First-principles data

Q: What does HSE06 on r²SCAN+rVV10 geometries give for O-deficient, Ag-doped monoclinic Hf0.5Zr0.5O2 (P21/c), 6.25% of cation sites holding Ag and 4.69% of O sites empty for charge neutrality (fully relaxed, single Hf15Zr15Ag2O61 SQS) (remark: not checked against measurements)?
A: The HOMO energy relative to the polar Pca2_1 phase, anion-aligned is 0.05 eV and the CBM relative to the polar Pca21 phase's CBM, anion-aligned is -0.07 eV.

Task: estimate the HSE06 on r²SCAN+rVV10 geometries result for monoclinic (P21/c) Hf0.5Zr0.5O2 with La on 3.12% and Gd on 3.12% of cation sites and compensating vacancies on 1.56% of O sites (fully relaxed, single Hf15Zr15LaGdO63 SQS) (remark: not checked against measurements; 4f levels left out).
Answer: HOMO energy relative to the polar Pca2_1 phase, anion-aligned 0.02 eV and CBM relative to the polar Pca21 phase's CBM, anion-aligned 0.15 eV

Q: What does HSE06 on r²SCAN+rVV10 geometries give for antipolar orthorhombic (Pbca) HfO2 with N on 1.56% of the anion sites and H on 1.56% of the anion sites (stress-free, Hf32O62NH cell) (remark: not checked against measurements)?
A: The HOMO energy relative to the polar Pca2_1 phase, anion-aligned is 0.02 eV and the CBM relative to the polar Pca21 phase's CBM, anion-aligned is -0.10 eV.